Crystal	Theory	Remark	Result
Ag-alloyed Ru(0001), with a top-layer Ag fraction of 0.25	PBEsol	the added element's arrangement is assumed	εd (surface-layer Ag, EF = 0) -4.25 eV; εd (surface-layer Ru, EF = 0) -1.46 eV
Ag(111) under 3% of biaxial compression	r2SCAN+rVV10	-	εd (surface-layer Ag, EF = 0) -4.57 eV